Calculated properties

Ta4AlSi in I422 by hybrid DFT (HSE06) -> C33 375.1 GPa, C44 173.8 GPa, Poisson's ratio from the Hill-averaged bulk and shear moduli 0.255, longitudinal wave speed c_L in a polycrystal 5.377 km s⁻¹, shear sound speed (polycrystalline) 3.082 km s⁻¹, θ_D from elastic constants 400.4 K
La3As2Bi in P-3m1 by DFT (r2SCAN) -> C33 99.76 GPa, C44 50.09 GPa, Poisson's ratio from the Hill-averaged bulk and shear moduli 0.250, longitudinal wave speed c_L in a polycrystal 4.093 km s⁻¹, shear sound speed (polycrystalline) 2.363 km s⁻¹, θ_D from elastic constants 246.0 K
TlSiTe3 in P-31m by vdW-DF-cx -> C33 51.32 GPa, C44 11.82 GPa, Poisson's ratio from the Hill-averaged bulk and shear moduli 0.337
TaNb3Mo3Al in R3 by DFT-PBEsol -> C33 313.6 GPa, C44 109.0 GPa, Poisson's ratio from the Hill-averaged bulk and shear moduli 0.309, longitudinal wave speed c_L in a polycrystal 5.853 km s⁻¹, shear sound speed (polycrystalline) 3.074 km s⁻¹, θ_D from elastic constants 402.7 K
Zr2AlSb3 in P-4m2 by DFT-PBEsol -> C33 189.3 GPa, C44 64.21 GPa, direction-averaged ω_p 3.661 eV, ħω_p,ab 4.345 eV, Drude plasma frequency for light polarized along c 1.566 eV, direction-averaged resistivity scaling figure of merit (ρ_0λ) 22.47 10⁻¹⁶ Ω m²
PtAuNi2Si2 in P3m1 by DFT-PBEsol -> C33 177.5 GPa, C44 27.42 GPa, direction-averaged ω_p 5.471 eV, ħω_p,ab 5.970 eV, Drude plasma frequency for light polarized along c 4.300 eV, direction-averaged resistivity scaling figure of merit (ρ_0λ) 11.62 10⁻¹⁶ Ω m²
TiMoRu in P4/nmm by DFT-PBEsol -> C33 371.6 GPa, C44 94.59 GPa, direction-averaged ω_p 4.646 eV, ħω_p,ab 5.200 eV, Drude plasma frequency for light polarized along c 3.267 eV, direction-averaged resistivity scaling figure of merit (ρ_0λ) 10.84 10⁻¹⁶ Ω m²
Mg2Ga2S2Se3 in P-3m1 by rVV10 -> C33 57.58 GPa, C44 12.53 GPa, Poisson's ratio from the Hill-averaged bulk and shear moduli 0.277
In5As2Sb3 in R-3m by DFT (r2SCAN) -> C33 80.31 GPa, C44 32.00 GPa, Poisson's ratio from the Hill-averaged bulk and shear moduli 0.330, longitudinal wave speed c_L in a polycrystal 3.628 km s⁻¹, shear sound speed (polycrystalline) 1.828 km s⁻¹, θ_D from elastic constants 205.8 K
AgCu in P4/nmm by DFT (r2SCAN) -> C33 136.6 GPa, C44 58.03 GPa, Poisson's ratio from the Hill-averaged bulk and shear moduli 0.361, longitudinal wave speed c_L in a polycrystal 4.201 km s⁻¹, shear sound speed (polycrystalline) 1.960 km s⁻¹, θ_D from elastic constants 269.9 K
Sc2WB6 in P6/mmm by DFT (r2SCAN) -> C33 409.5 GPa, C44 243.2 GPa, Poisson's ratio from the Hill-averaged bulk and shear moduli 0.135, longitudinal wave speed c_L in a polycrystal 9.140 km s⁻¹, shear sound speed (polycrystalline) 5.938 km s⁻¹, θ_D from elastic constants 921.5 K
ScIrGa5 in P4/mmm by hybrid DFT (HSE06) -> C33 186.1 GPa, C44 48.80 GPa, Poisson's ratio from the Hill-averaged bulk and shear moduli 0.295, longitudinal wave speed c_L in a polycrystal 4.645 km s⁻¹, shear sound speed (polycrystalline) 2.504 km s⁻¹, θ_D from elastic constants 323.1 K
YRh3Al2 in P6/mmm by DFT-PBEsol -> C33 289.1 GPa, C44 79.80 GPa, direction-averaged ω_p 4.940 eV, ħω_p,ab 2.939 eV, Drude plasma frequency for light polarized along c 7.478 eV, direction-averaged resistivity scaling figure of merit (ρ_0λ) 12.18 10⁻¹⁶ Ω m²
LiTlO in R-3m by vdW-DF3-opt1 -> C33 46.38 GPa, C44 16.32 GPa, Poisson's ratio from the Hill-averaged bulk and shear moduli 0.248
BeAgVO4 in I-4 by DFT-PBEsol -> C33 102.6 GPa, C44 26.86 GPa, Poisson's ratio from the Hill-averaged bulk and shear moduli 0.335, longitudinal wave speed c_L in a polycrystal 5.221 km s⁻¹, shear sound speed (polycrystalline) 2.598 km s⁻¹, θ_D from elastic constants 372.0 K
Y3Cu2PdIn3 in P-62m by HISS -> C33 92.53 GPa, C44 67.79 GPa, highest zone-center phonon frequency of the computed cell 175.1 1/cm, Poisson's ratio from the Hill-averaged bulk and shear moduli 0.295, longitudinal wave speed c_L in a polycrystal 4.353 km s⁻¹, shear sound speed (polycrystalline) 2.346 km s⁻¹
Ti4W in I4/m by DFT-PBEsol -> C33 230.6 GPa, C44 52.01 GPa, Poisson's ratio from the Hill-averaged bulk and shear moduli 0.336, longitudinal wave speed c_L in a polycrystal 5.061 km s⁻¹, shear sound speed (polycrystalline) 2.518 km s⁻¹, θ_D from elastic constants 331.5 K
CsRbGeCl4 in I4mm by DFT-PBEsol -> C33 39.93 GPa, C44 4.93 GPa, highest zone-center phonon frequency of the computed cell 201.6 1/cm, Poisson's ratio from the Hill-averaged bulk and shear moduli 0.311, longitudinal wave speed c_L in a polycrystal 3.208 km s⁻¹, shear sound speed (polycrystalline) 1.678 km s⁻¹
GeSn2S5Se in P3m1 by rVV10 -> C33 33.40 GPa, C44 9.16 GPa, Poisson's ratio from the Hill-averaged bulk and shear moduli 0.278
Ba2CuO2F in R-3m by DFT-PBEsol -> C33 50.44 GPa, C44 13.29 GPa, Poisson's ratio from the Hill-averaged bulk and shear moduli 0.377, longitudinal wave speed c_L in a polycrystal 3.641 km s⁻¹, shear sound speed (polycrystalline) 1.620 km s⁻¹, θ_D from elastic constants 197.1 K
YCoIrGe2 in I-4m2 by DFT (r2SCAN) -> C33 247.1 GPa, C44 85.62 GPa, Poisson's ratio from the Hill-averaged bulk and shear moduli 0.270, longitudinal wave speed c_L in a polycrystal 5.196 km s⁻¹, shear sound speed (polycrystalline) 2.917 km s⁻¹, θ_D from elastic constants 378.6 K
Al4RhNi in I422 by DFT-PBEsol -> C33 195.0 GPa, C44 49.59 GPa, direction-averaged ω_p 6.784 eV, ħω_p,ab 7.523 eV, Drude plasma frequency for light polarized along c 4.988 eV, direction-averaged resistivity scaling figure of merit (ρ_0λ) 8.693 10⁻¹⁶ Ω m²
Nb2Co2GaSb in I-42d by DFT-PBEsol -> C33 318.3 GPa, C44 84.17 GPa, Poisson's ratio from the Hill-averaged bulk and shear moduli 0.281, longitudinal wave speed c_L in a polycrystal 5.971 km s⁻¹, shear sound speed (polycrystalline) 3.295 km s⁻¹, θ_D from elastic constants 433.0 K
Hf4ZrTiSn2 in I4/mmm by DFT-PBEsol -> C33 147.4 GPa, C44 85.94 GPa, highest zone-center phonon frequency of the computed cell 194.2 1/cm, formation energy referenced to the I4/mmm phases of Zr5TiSn2 and Hf5TiSn2 4.298 meV atom⁻¹, Poisson's ratio from the Hill-averaged bulk and shear moduli 0.326, longitudinal wave speed c_L in a polycrystal 4.031 km s⁻¹
BaRhIrSn2 in I-4m2 by DFT-PBEsol -> C33 94.53 GPa, C44 44.96 GPa, direction-averaged ω_p 3.412 eV, ħω_p,ab 2.891 eV, Drude plasma frequency for light polarized along c 4.268 eV, direction-averaged resistivity scaling figure of merit (ρ_0λ) 24.98 10⁻¹⁶ Ω m²
BaIn2H2 in P-3m1 by DFT-PBEsol -> C33 42.98 GPa, C44 34.16 GPa, Poisson's ratio from the Hill-averaged bulk and shear moduli 0.169, longitudinal wave speed c_L in a polycrystal 3.642 km s⁻¹, shear sound speed (polycrystalline) 2.298 km s⁻¹, θ_D from elastic constants 276.9 K
ScPd2Zn3 in P6/mmm by hybrid DFT (HSE06) -> C33 214.3 GPa, C44 42.67 GPa, Poisson's ratio from the Hill-averaged bulk and shear moduli 0.327, longitudinal wave speed c_L in a polycrystal 4.769 km s⁻¹, shear sound speed (polycrystalline) 2.418 km s⁻¹, θ_D from elastic constants 318.1 K
CaBi2HfO6 in R3 by DFT-PBEsol -> C33 109.9 GPa, C44 37.06 GPa, Poisson's ratio from the Hill-averaged bulk and shear moduli 0.345, longitudinal wave speed c_L in a polycrystal 4.053 km s⁻¹, shear sound speed (polycrystalline) 1.972 km s⁻¹, θ_D from elastic constants 269.3 K
ZrTiRuN3 in P312 by DFT-PBEsol -> C33 632.0 GPa, C44 138.5 GPa, Poisson's ratio from the Hill-averaged bulk and shear moduli 0.297, longitudinal wave speed c_L in a polycrystal 7.859 km s⁻¹, shear sound speed (polycrystalline) 4.223 km s⁻¹, θ_D from elastic constants 645.6 K
Sc3Ru2Ga in P4/mmm by DFT-PBEsol -> C33 168.3 GPa, C44 60.75 GPa, direction-averaged ω_p 5.403 eV, ħω_p,ab 5.782 eV, Drude plasma frequency for light polarized along c 4.551 eV, direction-averaged resistivity scaling figure of merit (ρ_0λ) 10.49 10⁻¹⁶ Ω m²
PbCdSe2 in R-3m by DFT-PBEsol -> C33 86.50 GPa, C44 30.15 GPa, Poisson's ratio from the Hill-averaged bulk and shear moduli 0.326, longitudinal wave speed c_L in a polycrystal 3.486 km s⁻¹, shear sound speed (polycrystalline) 1.773 km s⁻¹, θ_D from elastic constants 201.7 K
Sc3Pd2Zn in P4/mmm by HISS -> C33 157.9 GPa, C44 48.45 GPa, Poisson's ratio from the Hill-averaged bulk and shear moduli 0.298, longitudinal wave speed c_L in a polycrystal 5.121 km s⁻¹, shear sound speed (polycrystalline) 2.745 km s⁻¹, θ_D from elastic constants 346.4 K